Calculated properties

Hf5Bi4 in I4/m, -0.8% biaxial strain in the (001) plane / MS0 / density of states within about 0.2 eV of the Fermi energy 1.024 states/eV per atom
Zn2Hg2S3Te in Pmmm / GGA-PBEsol / density of states within about 0.2 eV of the Fermi energy 0.296 states/eV per atom
Nb2WCo4Ag in Pmmm, -3% uniaxial strain along [100] / OFR2 / density of states within about 0.2 eV of the Fermi energy 0.920 states/eV per atom
Eu2STe in P4/mmm, +1% uniaxial strain along [100] / GGA-PBEsol (remark: doubtful: the average over energy may be far from the value at the Fermi level itself, and can even change the other way) / density of states within about 0.2 eV of the Fermi energy 2.123 states/eV per atom